| crystal | space group | method | computed E_gap [eV] |
|---|---|---|---|
| MgSr₆Te₈O₂₂ | No. 1 | r2SCAN meta-GGA | 2.17 |